Computed values

Task: estimate the transition-state theory on rev-vdW-DF2//r2SCAN+rVV10 result for tetrakis(dimethylamido)hafnium adsorbed on a full inhibitor layer of octylphosphonic acid (bound by OctPO3H2 → PC8H18O3* + ½ H2; 5.4 per nm²), less one molecule per cell, on W (110), bare (at a gas pressure of 10 Pa, in a 1.48 nm² simulation cell) (remark: not checked against measurements; the reference layer relaxed to a lower form; with estimated vibrations).
Answer: log₁₀ of the equilibrium fractional surface coverage of the undissociated molecule at 250 °C, reactions excluded -11.5

Task: estimate the r2SCAN+rVV10 result for bis(ethylcyclopentadienyl)ruthenium adsorbed on bare Cu(110) (1.08 nm² cell) (remark: crowded by its periodic images).
Answer: molecular E$_{ads}$, negative for exothermic adsorption -1.32 eV